Calculated properties

C49 HfSi2 (Cmcm)
functional: PBEsol
ρ_calc: 8.19 g/cc
energy above the convex hull of competing phases: -63 meV atom⁻¹
D(EF): 0.21 per eV per atom
expt.: density 8030 kg/m³, or 8.03 g/cm³ (C49)

FePd6 (C2/m)
functional: r²SCAN
ρ_calc: 11.26 g/cc
energy above the convex hull of competing phases: 10 meV atom⁻¹
atomisation energy per atom: 4.29 eV atom⁻¹
D(EF): 0.74 per eV per atom

Na18LiMg17RhBi17 (Pm)
functional: r²SCAN+rVV10
ρ_calc: 4.95 g/cc
energy above the convex hull of competing phases: 52 meV atom⁻¹
atomisation energy per atom: 2.36 eV atom⁻¹
D(EF): 0.19 per eV per atom

Ba8O(O2)7 (C2/m)
functional: r²SCAN
ρ_calc: 5.63 g/cc
energy above the convex hull of competing phases: 3 meV atom⁻¹
atomisation energy per atom: 4.70 eV atom⁻¹

Y4Te5 (I4/m)
functional: r²SCAN
ρ_calc: 5.73 g/cc
energy above the convex hull of competing phases: 13 meV atom⁻¹
atomisation energy per atom: 4.74 eV atom⁻¹
D(EF): 0.39 per eV per atom

Ta5Mo2C5 (I4/mmm)
functional: r²SCAN
ρ_calc: 13.36 g/cc
energy above the convex hull of competing phases: -7 meV atom⁻¹
atomisation energy per atom: 8.02 eV atom⁻¹
D(EF): 0.51 per eV per atom

Cu11ZnGa4 (Cm)
functional: r²SCAN
ρ_calc: 8.81 g/cc
energy above the convex hull of competing phases: 10 meV atom⁻¹
atomisation energy per atom: 3.58 eV atom⁻¹
D(EF): 0.30 per eV per atom

CsRb3InHf2ZrSbO12 (P3m1)
functional: PBEsol
ρ_calc: 6.95 g/cc
energy above the convex hull of competing phases: 32 meV atom⁻¹

Re3Al2B (P4132)
functional: r²SCAN
ρ_calc: 13.22 g/cc
energy above the convex hull of competing phases: 295 meV atom⁻¹
atomisation energy per atom: 6.08 eV atom⁻¹
D(EF): 0.85 per eV per atom

ZnBe3Te4 (P63mc)
functional: r²SCAN+rVV10
ρ_calc: 5.24 g/cc
energy above the convex hull of competing phases: 16 meV atom⁻¹
atomisation energy per atom: 3.37 eV atom⁻¹

Ni2GaSi3 (Pn-3m)
functional: r²SCAN
ρ_calc: 5.65 g/cc
energy above the convex hull of competing phases: 10 meV atom⁻¹
atomisation energy per atom: 4.72 eV atom⁻¹
D(EF): 0.17 per eV per atom

ordered Ga0.375Al0.625Sb (P-4)
functional: r²SCAN+rVV10
ρ_calc: 4.73 g/cc
energy above the convex hull of competing phases: 3 meV atom⁻¹
atomisation energy per atom: 3.36 eV atom⁻¹

Be13C5N2 (R3m)
functional: r²SCAN
ρ_calc: 2.51 g/cc
energy above the convex hull of competing phases: 53 meV atom⁻¹
atomisation energy per atom: 5.32 eV atom⁻¹

Nb2Be17 (P63/mmc)
functional: r²SCAN
ρ_calc: 3.35 g/cc
energy above the convex hull of competing phases: -31 meV atom⁻¹
atomisation energy per atom: 4.29 eV atom⁻¹
D(EF): 0.21 per eV per atom
expt.: Nb2Be17 (hexagonal, R-3m): density 3.28 g/cm³ (theoretical density)

RbLiY2Ge2S6 (P21/m)
functional: r²SCAN+rVV10
ρ_calc: 3.36 g/cc
energy above the convex hull of competing phases: 90 meV atom⁻¹
atomisation energy per atom: 4.63 eV atom⁻¹

Cd14GeTe16 (Pmm2)
functional: r²SCAN+rVV10
ρ_calc: 5.75 g/cc
energy above the convex hull of competing phases: 24 meV atom⁻¹
atomisation energy per atom: 2.47 eV atom⁻¹